Within transition-state theory on ωB97M-V//r2SCAN+rVV10, the reaction [CHO2]* + Mo(CO)6 → [CHO2]Mo(CO)5* + CO at a full inhibitor layer of HCOOH (bound by HCOOH + OH* → CHO2* + H2O; 4.1 per nm²) on a-SiO2 (4.1 OH/nm²) (surface cell area 1.45 nm², p = 10 Pa) (remark: not checked against measurements; one patch of a glass that a learned potential made; the slab has a lower form; with estimated vibrations) is found to have a Arrhenius activation energy of desorption of the gaseous product (250 °C) of 0.11 eV and a log10 of the rate constant of desorption of the gaseous product in s⁻¹ (250 °C) of 12.4.